r2SCAN+rVV10 predicts that a ferroelectric o-phase (Pca21) Hf0.5Zr0.5O2 (111) layer between two grounded Ru (0001) contacts (6 cation planes thick, ordered alloy, hcp Ru strained to fit the film, abrupt single-domain model, polarization counted from cubic fluorite, with 1/2 O added and 1/2 H added for each outermost cation at its top interface, polarized toward the top interface, planes counted from the interface that the polarization points away from) (remark: not checked against measurements; the film became distorted at an interface) has an out-of-plane polar cation-anion offset in cation plane 1 of 0.19 Å, an out-of-plane polar cation-anion offset in cation plane 2 of 0.22 Å, an out-of-plane polar cation-anion offset in cation plane 3 of 0.21 Å, an out-of-plane polar cation-anion offset in cation plane 4 of 0.21 Å, an out-of-plane polar cation-anion offset in cation plane 5 of 0.23 Å and an out-of-plane polar cation-anion offset in cation plane 6 of 0.24 Å.